Simulation summary

HfTaN (C2/m)
functional: r2SCAN
ε2^inter(3 eV): 13
ε2^inter(5 eV): 8.5

Mg8Rh2Ag (Cmmm)
functional: r2SCAN
ε2^inter(3 eV): 11
ε2^inter(5 eV): 3.4

Y4SiTeSe2 (P2/m)
functional: r2SCAN+rVV10
ε2^inter(3 eV): 6.1
ε2^inter(5 eV): 8.4

Nb2GaC (R-3m)
functional: r2SCAN
ε2^inter(0.5 eV): 46
ε2^inter(0.75 eV): 51
ε2^inter(1 eV): 36
ε2^inter(1.25 eV): 21
ε2^inter(1.5 eV): 19
ε2^inter(2 eV): 19

Y4GeS3 (R-3m)
functional: r2SCAN
ε2^inter(3 eV): 5.2
ε2^inter(5 eV): 4.9

BaIn5 (Cmmm)
functional: r2SCAN
ε2^inter(0.5 eV): 107
ε2^inter(0.75 eV): 71
ε2^inter(1 eV): 60
ε2^inter(1.25 eV): 47
ε2^inter(1.5 eV): 48
ε2^inter(2 eV): 20

Ir4InSn6 (I-42m)
functional: r2SCAN
ε2^inter(3 eV): 19
ε2^inter(5 eV): 12

Ba2Cu5Al5 (Amm2)
functional: r2SCAN
ε2^inter(3 eV): 13
ε2^inter(5 eV): 5.5

ScHfCu4 (F-43m)
functional: r2SCAN
ε2^inter(3 eV): 11
ε2^inter(5 eV): 9.7

Co7Zn (Fm-3m)
functional: r2SCAN
ε2^inter(0.5 eV): 215
ε2^inter(0.75 eV): 63
ε2^inter(1 eV): 44
ε2^inter(1.25 eV): 26
ε2^inter(1.5 eV): 21
ε2^inter(2 eV): 16

ScCu9Ga2 (R-3m)
functional: r2SCAN
ε2^inter(0.5 eV): 140
ε2^inter(0.75 eV): 68
ε2^inter(1 eV): 49
ε2^inter(1.25 eV): 30
ε2^inter(1.5 eV): 24
ε2^inter(2 eV): 18

HfCu12 (I4/mmm)
functional: r2SCAN
ε2^inter(0.5 eV): 173
ε2^inter(0.75 eV): 72
ε2^inter(1 eV): 39
ε2^inter(1.25 eV): 30
ε2^inter(1.5 eV): 19
ε2^inter(2 eV): 15

ErOsB4 (Pbam)
functional: r2SCAN
ε2^inter(3 eV): 13
ε2^inter(5 eV): 12

Sc2MgN (Cmcm)
functional: r2SCAN
ε2^inter(3 eV): 6.6
ε2^inter(5 eV): 8.1

Hf8C4N3 (C2/m)
functional: r2SCAN
ε2^inter(3 eV): 7.4
ε2^inter(5 eV): 7.0

Pd8Cu2Te (C2/m)
functional: r2SCAN
ε2^inter(0.5 eV): 102
ε2^inter(0.75 eV): 66
ε2^inter(1 eV): 46
ε2^inter(1.25 eV): 35
ε2^inter(1.5 eV): 30
ε2^inter(2 eV): 21

ordered Sc2SbTe0.5Se0.5 (P2/m)
functional: r2SCAN
ε2^inter(3 eV): 10
ε2^inter(5 eV): 8.0

Y2ScIn (Imm2)
functional: r2SCAN
ε2^inter(0.5 eV): 55
ε2^inter(0.75 eV): 41
ε2^inter(1 eV): 30
ε2^inter(1.25 eV): 19
ε2^inter(1.5 eV): 18
ε2^inter(2 eV): 18

ordered Sr0.5Ca0.5Zn5 (Pmmm)
functional: r2SCAN
ε2^inter(0.5 eV): 109
ε2^inter(0.75 eV): 26
ε2^inter(1 eV): 14
ε2^inter(1.25 eV): 15
ε2^inter(1.5 eV): 18
ε2^inter(2 eV): 25

BaC8 (Fddd)
functional: r2SCAN
ε2^inter(3 eV): 1.3
ε2^inter(5 eV): 2.9

Ca5Ag3 (I4/mcm)
functional: r2SCAN
ε2^inter(3 eV): 2.4
ε2^inter(5 eV): 2.9

Pt8Zn2Si (C2/m)
functional: r2SCAN
ε2^inter(3 eV): 12
ε2^inter(5 eV): 6.7

Nd2Zn6Ge3 (P-62m)
functional: r2SCAN
ε2^inter(3 eV): 22
ε2^inter(5 eV): 8.2

Sc8CN3 (R-3m)
functional: r2SCAN
ε2^inter(0.5 eV): 14
ε2^inter(0.75 eV): 14
ε2^inter(1 eV): 14
ε2^inter(1.25 eV): 19
ε2^inter(1.5 eV): 15
ε2^inter(2 eV): 7.9

ZrSnSe2 (R-3m)
functional: r2SCAN+rVV10
ε2^inter(0.5 eV): 14
ε2^inter(0.75 eV): 17
ε2^inter(1 eV): 10
ε2^inter(1.25 eV): 12
ε2^inter(1.5 eV): 11
ε2^inter(2 eV): 13

LaRhSi2 (R-3m)
functional: r2SCAN
ε2^inter(3 eV): 12
ε2^inter(5 eV): 9.8

Sc8C5 (C2/m)
functional: r2SCAN
ε2^inter(3 eV): 8.1
ε2^inter(5 eV): 6.0

Ti5InBi2 (I4/mcm)
functional: r2SCAN
ε2^inter(0.5 eV): 52
ε2^inter(0.75 eV): 45
ε2^inter(1 eV): 32
ε2^inter(1.25 eV): 28
ε2^inter(1.5 eV): 22
ε2^inter(2 eV): 15

Sr12Cu6In (Im-3)
functional: r2SCAN
ε2^inter(3 eV): 6.0
ε2^inter(5 eV): 2.6

Ni3Te2 (P2_1/m)
functional: r2SCAN
ε2^inter(3 eV): 8.6
ε2^inter(5 eV): 7.6

Hg4I (C2/m)
functional: r2SCAN+rVV10
ε2^inter(0.5 eV): 16
ε2^inter(0.75 eV): 14
ε2^inter(1 eV): 10
ε2^inter(1.25 eV): 9.4
ε2^inter(1.5 eV): 10
ε2^inter(2 eV): 12

LaZrRh (P4/nmm)
functional: r2SCAN
ε2^inter(0.5 eV): 40
ε2^inter(0.75 eV): 20
ε2^inter(1 eV): 16
ε2^inter(1.25 eV): 23
ε2^inter(1.5 eV): 25
ε2^inter(2 eV): 16